zincblende aluminum arsenide in #216, H_i-Be_Al, trigonal C_3v center, charge q = 0 by r2SCAN meta-GGA -> H-As bond distance at the defect in the 64-site cell with one k-point 1.526 Å, Be-H bond distance at the defect in the 64-site cell with one k-point 1.783 Å, total spin magnetic moment 0 Bohr magnetons